DFT results

Formula  Symmetry  Case  Theory  Remark  E_int of the pair (< 0 for attraction) [eV]
Ca6Mg3Cu10Au2Ga9  P2, No. 3  well-separated dopants  r2SCAN  doubtful: the reference from which the result counts may be unsound  -0.551
Ga8Al4As2BiSb9  Pm, No. 6  dopants close together  PET-OMat-S (machine-learned potential)  -  0.004
CdAg5Al10  Cm, No. 8  well-separated dopants  HSE06  doubtful: it includes the strain energy of another functional's geometry  -0.178
Mg2Zn6S2Te5I  P1, No. 1  dopants close together  r2SCAN  doubtful: the reference from which the result counts may be unsound  -0.643
Ti4Nb4Mo7Pb  Immm, No. 71  dopants close together  HSE06  doubtful: it includes the strain energy of another functional's geometry  0.021
Hf4Zn5GaAl6  Fmmm  middle pair  r2SCAN+SOC  doubtful: it includes the strain energy of another functional's geometry  0.006
GaPb7S4Te4  Cm, No. 8  dopants close together  HSE06  doubtful: it includes the strain energy of another functional's geometry  -0.456
PdPt11Te6  P1, No. 1  dopants close together  optB88-vdW  doubtful: it includes the strain energy of another functional's geometry  0.183
Ga19Pb2N9P12  P1, No. 1  well-separated dopants  r2SCAN-L  doubtful: it includes the strain energy of another functional's geometry  -0.253
Ga4Al4ON7  Cm, No. 8  well-separated dopants  r2SCAN  doubtful  0.233
Sr4Pt2Cu6PbAs7  C2, No. 5  dopants close together  MACE-MPA-0 (machine-learned potential)  doubtful: the cells may differ in a second way, such as a distortion that only some of them made, so their differences needn't come from the stated change  -0.207
Zr15C10N2O3  P-1, No. 2  well-separated dopants  HISS  doubtful: it includes the strain energy of another functional's geometry  -0.034